Task: estimate the r²SCAN ΔSCF on r²SCAN+rVV10 geometries result for an F atom (bonded to C) of intact adsorbed CH2F2 on hydroxyl-covered monoclinic HfO₂(1̄11) with OH densities of 2.3 nm⁻² (terminal) and 2.3 nm⁻² (bridging) (at a coverage of 0.76/nm²) (remark: its lab check passed, but had no case like this).
Answer: F 1s binding energy (referenced to the vacuum level of the adsorbate-free surface, calibrated to one measured line) 693.11 eV

Task: estimate the PBEsol ΔSCF on r²SCAN+rVV10 geometries result for an F atom (in F5W; bonded to W; F-W 1.86 Å; one of 4 alike) of the adsorbed product of the step WF6 → WF5* + F* on bare (111)-oriented platinum surface (at a coverage of 0.94/nm²) (remark: its lab check passed, but had no case like this; the program warned about the relaxation's electronic state; the product may have lower forms).
Answer: F 1s core-level binding energy (CLBE, Fermi-level reference, aligned to one measured peak) 684.04 eV